First-principles data

compound; case; method; remark; result
S-substituted BP (F-43m, 1.56% S occupancy on the P site, 6.7×10²⁰ cm⁻³); periodic neutral impurities, r2SCAN lattice of the undoped host, spin-orbit coupling neglected; LAK on r2SCAN geometries; the same calculation in HSE06 missed its lab check; "Fermi energy EF above the valence-band maximum (VBM) 1.925 eV; electron optical effective mass 0.389 m₀; bare free-carrier plasmon energy 1.54 eV"
wurtzite-phase Al0.67Sc0.33N(0001) layer between two platinum (111) contacts held at the same potential; 8 cation planes thick, ordered alloy with zigzag chains of the rarer cation, fcc Pt strained to fit the film, abrupt single-domain model, with Ta in place of the metal of the electrode's first plane at its top interface, polarized away from the top interface, planes counted from the interface that the polarization points away from; r2SCAN+rVV10; "not checked against measurements; an electrode reconstructed"; "mean Bader charge per cation in cation plane 7 2.23 e; mean Bader charge per cation in cation plane 8 2.18 e"
the gas-phase dissociation SnF(hmds)⁺ → SnF⁺ + hmds; hmds: bis(trimethylsilyl)amido; ωB97M-V//ωB97X-D3(BJ); not checked against measurements; E_diss at 0 K 2.73 eV
V_N near the Si3N4/GaN interface on the polar faces of GaN; 2.2 Å deep in a-Si3N4 on N-face GaN (000-1), interface 2, 3 Si neighbours, Fermi level at the GaN valence-band maximum, chemical potential from the N2 molecule; HISS; "one site in one model; not converged with the cell's size; not checked against measurements"; formation energy of the defect with charge q = +1 -1.56 eV